| formula | symmetry | case | theory | m*_DOS,h (HSE06) [m0] |
|---|---|---|---|---|
| Mg2TeSe | P-4m2 | - | HSE06 with spin-orbit coupling where it matters, at 300 K | 0.68 |
| CdBeTe2 | I-42d | - | HSE06 with spin-orbit coupling where it matters, at 300 K | 0.57 |
| In₇Te₁₀ | R32 | - | HSE06 with spin-orbit coupling where it matters, at 300 K | 1.72 |
| ZnAl2As2Te | Cc | - | HSE06 with spin-orbit coupling where it matters, at 300 K | 0.60 |
| AgAl₃As₂S₂ | Pmc2₁ | carriers: holes | HSE06 with spin-orbit coupling where it matters, at 300 K | 0.89 |
| YInS₂ | R3̄m | - | HSE06 with spin-orbit coupling where it matters, at 300 K | 0.35 |
| TlIrS₂ | R3̄m | - | HSE06 with spin-orbit coupling where it matters, at 300 K | 1.92 |
| Mg₂CdZn₂S₅ | Pm | carriers: holes | HSE06 with spin-orbit coupling where it matters, at 300 K | 1.10 |
| Ag₂SnCl₄ | Fmm2 | - | HSE06 with spin-orbit coupling where it matters, at 300 K | 0.59 |
| chalcopyrite CuAlTe₂ | - | - | HSE06 with spin-orbit coupling where it matters, at 300 K | 0.50 |
| Ca₃Al₂As₂P₂ | C2/c | carriers: holes | HSE06 with spin-orbit coupling where it matters, at 300 K | 0.43 |
| CH₃NH₃TlGe₂Cl₅F | P1 | carriers: holes | HSE06 with spin-orbit coupling where it matters, at 300 K | 0.82 |
| Li₁₁CuMo₆O₂₄ | P1 | carriers: holes | HSE06 with spin-orbit coupling where it matters, at 300 K | 23.30 |
| CuAlTeS | Cc | carriers: holes | HSE06 with spin-orbit coupling where it matters, at 300 K | 0.61 |
| CdBeSe₂ | I4̄2d | - | HSE06 with spin-orbit coupling where it matters, at 300 K | 0.65 |